Q: What does PBEsol give for trigonal TaHfN₂ (P3̄m1)?
A: The ρλ along the c-axis is 18.99 10⁻¹⁶ Ω m².

Task: estimate the PBE result for trigonal NiRhRu₂ (P3m1).
Answer: ρλ along the c-axis 6.099 10⁻¹⁶ Ω m²

Task: estimate the PBE result for hexagonal PdSnCu₂ (P6̄m2).
Answer: ρλ along the c-axis 9.294 10⁻¹⁶ Ω m²

Q: What does PBEsol give for tetragonal AlRh₂Ir (P4/mmm) (same cell size and shape as IrCo₂Al)?
A: The ρλ along the c-axis is 5.600 10⁻¹⁶ Ω m².

Q: What does PBE give for trigonal VTi₂CN₂ (P3m1)?
A: The ρλ along the c-axis is 10.26 10⁻¹⁶ Ω m².

Q: What does PBE give for CuAl (R-3m)?
A: The ρλ along the c-axis is 9.442 10⁻¹⁶ Ω m².

Q: What does PBEsol give for tetragonal CuIr₂ (I4/mcm)?
A: The ρλ along the c-axis is 4.962 10⁻¹⁶ Ω m², the Hill shear modulus is 51.55 GPa, the Hill Young's modulus EH is 145.8 GPa, the C11 is 334.3 GPa, the C12 is 257.6 GPa and the C13 is 233.0 GPa.

Q: What does PBEsol give for rutile-type iridium oxide (at a pressure of 2 GPa)?
A: The ρλ along the c-axis is 15.28 10⁻¹⁶ Ω m².

Task: estimate the PBE result for tetragonal Pd₂SrAs₂ (I4/mmm).
Answer: ρλ along the c-axis 10.06 10⁻¹⁶ Ω m²

Task: estimate the PBEsol result for PdCuCoSn (P3m1).
Answer: ρλ along the c-axis 32.51 10⁻¹⁶ Ω m²

Q: What does PBE give for RuCuAl4 (I422)?
A: The ρλ along the c-axis is 16.58 10⁻¹⁶ Ω m².

Q: What does PBEsol give for tetragonal Sn₂AuCu₂Ni (I4mm) (same cell size and shape as AgCu₂AuSn₂)?
A: The ρλ along the c-axis is 11.15 10⁻¹⁶ Ω m².